Calculated properties

r2SCAN meta-GGA gives inverse Heusler Ti2MnGa a net magnetization of 0.00 Bohr magnetons per atom. r2SCAN+U gives MgAl4V3B4O16 in Pm, monoclinic a net magnetization of 0.00 Bohr magnetons per atom. r2SCAN meta-GGA predicts that Cd3CoCr8S16 in P63mc has a net magnetization of 0.75 Bohr magnetons per atom. r2SCAN meta-GGA predicts that Co3Cd4Sn3 in Im-3m, cubic has a net magnetization of 0.06 Bohr magnetons per atom. r2SCANh predicts that Mn2SiTe4 in Pccm, orthorhombic has a net magnetization of 0.00 Bohr magnetons per atom. r2SCAN meta-GGA gives Pd7Se4 in P21212, orthorhombic a net magnetization of 0.00 Bohr magnetons per atom. r2SCAN meta-GGA gives Y2Fe3Ir in P63/mmc, hexagonal a net magnetization of 1.14 Bohr magnetons per atom. r2SCAN meta-GGA gives CrIrGa in P-62m, hexagonal a net magnetization of 0.00 Bohr magnetons per atom. r2SCAN meta-GGA predicts that U2TiC2 in C2, monoclinic (remark: the magnetic order is undecided) has a net magnetization of 0.00 Bohr magnetons per atom. r2SCAN meta-GGA predicts that Be3N2 in R-3c has a net magnetization of 0.00 Bohr magnetons per atom. r2SCAN meta-GGA predicts that Y2In3N5 in R3m, rhombohedral has a net magnetization of 0.00 Bohr magnetons per atom. r2SCAN+rVV10 gives NbTeF2 in C2/m, monoclinic (remark: the magnetic order is undecided) a net magnetization of 0.04 Bohr magnetons per atom.